Simulation summary

crystal & space group & case & functional & emission width at 300 K (hole capture at charge +1) [eV] \\
\hline
monoclinic Al$_3$YN$_4$ & No. 8 & niobium-for-yttrium substitution ($\mathrm{Nb_{Y}}$), ordered alloy & DD-RSH-CAM & 0.63 \\